DFT results

crystal & space group & case & functional & remark & DOS within ~0.2 eV of E$_F$ [states/eV per atom] \\
\hline
δ′-NTi$_2$(101) surface & - & 11.2 Å thick film & HISS & - & 0.436 \\
monoclinic Ba$_3$CuPd$_3$(001) surface & #12 & 14.9 Å thick film & HSE06 & - & 0.275 \\
tetragonal MoW$_3$ & #139 & - & PBEsol & - & 0.501 \\
PtSi & - & thin (110)-oriented layer, with a thickness of about 8 Å & r²SCAN & - & 0.334 \\
tetragonal PtTaZn$_2$(110) surface & #99 & 8.0 Å thick film & PBEsol & - & 0.529 \\
MgGa2Al2 & I4/mmm & (100) surface, 10.3 Å film & PBEsol & doubtful & 0.366 \\
HfZr3S6 & C2/m & (010) surface, 5.3 Å film & HSE06 & - & 0.214 \\
TiV2WN2 & Imm2 & (010) surface, 4.2 Å film & v2-sregTM & - & 0.515 \\